Calculated properties

rVV10 gives monoclinic SnF4 (C2/c, #15) (under 4 GPa) an effective mass of electrons of 0.45 m0. PBEsol predicts that rhombohedral BeMg3S2Se2 (R3m, #160) has an effective mass of electrons of 0.24 m0. r²SCAN+D4 predicts that triclinic C16H30Si2 (P-1, #2) (under 1.5 GPa) (remark: doubtful) has an effective mass of electrons of 4.19 m0. r2SCAN gives Mg2Cd2ZnS5 (Imm2) an effective mass of electrons of 0.22 m0. BEEF-vdW gives tetragonal Ca3SbBrCl2 (P4/mmm, #123) an effective mass of electrons of 0.46 m0. HSE06 predicts that trigonal Cs2LiRhF6 (P-3m1, #164) (uniaxial strain ε = -2% along [11-20]) (remark: doubtful) has an effective mass of electrons of 5.94 m0. When unstrained In2O3 (cubic, Ia-3) is measured, the electron mass is 0.3 m_e. PBEsol gives monoclinic In2O3 (C2/m, #12) (+1.5% biaxial strain parallel to (001)) an effective mass of electrons of 0.12 m0. r2SCAN gives rhombohedral Mg2LaTaO6 (R-3, #148) (ε = +3% along [11-20], all other strain components zero) an effective mass of electrons of 1.06 m0. LDA gives RbKTiCl6 (I-4) (on the lattice of RbKZrCl6) (remark: doubtful) an effective mass of electrons of 2.72 m0. r2SCAN gives monoclinic Y3ScBi4O12 (Pm, #6) an effective mass of electrons of 0.92 m0. vdW-DF-C09 predicts that cubic NaBaHgBi (F-43m, #216) (+1.5% (111) biaxial strain, out-of-plane dimension fixed) (remark: doubtful) has an effective mass of electrons of 0.28 m0. r2SCAN gives TaNb2VO10 (Cm) (remark: doubtful) an effective mass of electrons of 0.71 m0. TASK predicts that ZrTiO4 (P-421m) (+2% uniaxial strain along [001]) has an effective mass of electrons of 4.89 m0. PBEsol gives tetragonal Ca4Ti3O10 (I4/mmm, #139) (under 10 GPa) an effective mass of electrons of 0.53 m0. r2SCAN predicts that orthorhombic LaTaO4 (Cmc2_1, #36) (+2.25% shear deformation between [001] and [100]) has an effective mass of electrons of 1.51 m0. PBEsol predicts that tetragonal V4Co5Sb5 (I-4, #82) (-1% biaxial strain parallel to (100)) (remark: doubtful) has an effective mass of electrons of 1.07 m0. mBJ predicts that monoclinic C3H9ClSn (P2_1/m, #11) (under 1 GPa) has an effective mass of electrons of 1.70 m0. LDA gives monoclinic C6H10F6N2Si (P2/c, #13) (under 4 GPa) an effective mass of electrons of 1.67 m0. vdW-DF-C09 gives tetragonal LaBi2O4Cl (P4/mmm, #123) (+1% (001) biaxial strain, out-of-plane dimension fixed) an effective mass of electrons of 0.28 m0. SG4 predicts that monoclinic C4Br2F6Te (C2/c, #15) (remark: doubtful) has an effective mass of electrons of 3.74 m0. r2SCAN gives orthorhombic C26H18N4Ni (Cmc2_1, #36) (under 1.5 GPa) an effective mass of electrons of 2.13 m0. In the lab, Kr (solid, Fm-3m) shows an electron mass of 0.5 m_e (from Wannier series of methyl iodide impurity, impurity absorption spectra). LDA predicts that hexagonal Kr (P6_3/mmc, #194) has an effective mass of electrons of 0.39 m0. r2SCAN gives monoclinic YSc6InN8 (C2/m, #12) (+3% biaxial strain parallel to (001)) an effective mass of electrons of 0.32 m0. r2SCAN predicts that hexagonal LiAgC2 (P-6m2, #187) (+1.5% biaxial strain parallel to (0001)) has an effective mass of electrons of 0.34 m0.